| formula | space group | functional | formation energy [eV/atom] | measured |
|---|---|---|---|---|
| orthorhombic NiCa23Ge4O32 | Cmmm, #65 | HSE06 hybrid DFT | -2.7 | - |
| tetragonal Ru2ThGe2 | I4/mmm, #139 | r2SCAN meta-GGA | -0.7 | - |
| orthorhombic AlZn2Sc3 | Cmmm, #65 | r2SCAN meta-GGA | -0.4 | - |
| orthorhombic RhTaSi | Pnma, #62 | r2SCAN meta-GGA | -0.9 | - |
| Pb3Bi2S6 | C2/m | r2SCAN+rVV10 | -0.6 | - |
| tetragonal ThY4N5 | I4/m, #87 | r2SCAN meta-GGA | -1.9 | - |
| tetragonal SnHf3 | I4/mmm, #139 | r2SCAN meta-GGA | -0.3 | - |
| monoclinic Zr5Te | C2/m, #12 | r2SCAN meta-GGA | -0.3 | - |
| triclinic Ga15FeCu16Se24S8 | P1, #1 | r2SCAN meta-GGA | -0.6 | - |
| orthorhombic Zr6ZnN4 | Cmcm, #63 | r2SCAN meta-GGA | -1.5 | - |
| tetragonal V16Bi15SbO64 | I-4m2, #119 | r2SCAN meta-GGA | -2.1 | - |
| triclinic ReHg3Mg8S12 | P1, #1 | r2SCAN meta-GGA | -1.0 | - |
| orthorhombic SbTeO3Cl | Pnma, #62 | r2SCAN+rVV10 | -1.3 | - |
| AlTa2C MAX phase | P63/mmc, #194 | DFT (PBEsol) | -0.6 | - |
| orthorhombic Al3CuMg | Pmma, #51 | r2SCAN+rVV10 | -0.1 | - |
| Ag5Li8 γ-brass | - | r2SCAN meta-GGA | -0.2 | - |
| rhombohedral Bi8Te3 | R-3m, #166 | r2SCAN meta-GGA | -0.1 | - |
| tetragonal NiCs2O2 | I4/mmm, #139 | r2SCAN+U | -1.3 | - |
| orthorhombic CuCsO2 | Cmcm, #63 | HSE06 hybrid DFT | -0.9 | - |
| trigonal CdPt15Si24 | P3m1, #156 | r2SCAN meta-GGA | -0.4 | - |
| tetragonal Mg4OF6 | P42/nmc, #137 | r2SCAN meta-GGA | -3.6 | - |
| Ta2Ir3B5 | Imm2 | r2SCAN meta-GGA | -0.5 | - |
| orthorhombic Pd12ScB6 | Cmc21, #36 | r2SCAN meta-GGA | -0.3 | - |
| Ag8Ta3Nb4AsO24 | I4/mmm | HSE06 hybrid DFT | -1.8 | - |
| SiO2 | C2/m | r2SCAN+rVV10 | -3.0 | SiO2 (phase not stated): formation enthalpy = -910.7 kJ/mol (298 K) |
| orthorhombic AgY6S4 | Cmcm, #63 | r2SCAN meta-GGA | -1.7 | - |
| tetragonal yttrium difluoride | I4/mmm, #139 | r2SCAN meta-GGA | -3.6 | - |
| monoclinic HgGeS | P21/m, #11 | r2SCAN meta-GGA | -0.1 | - |
| rhombohedral FeLiGeO4 | R3, #146 | HSE06 hybrid DFT | -1.9 | - |
| Y3GaO | Cmcm | r2SCAN meta-GGA | -1.6 | - |
| trirutile magnesium tantalate | - | PBE0 | -3.0 | - |
| UWC2 | Pnma | r2SCAN meta-GGA | -0.4 | - |